DFT results

| Crystal | Space group | Method | Lowest zone-center optical phonon frequency (negative if imaginary) [cm⁻¹] | Mean clamped-ion dielectric constant | Direction-averaged n(0) | Δn (n_e − n_o) |
|---|---|---|---|---|---|---|
| Cs2Cd2F4BrCl | I4mm | r2SCAN+D4 | 48.98 | 2.509 | 1.584 | 0.050 |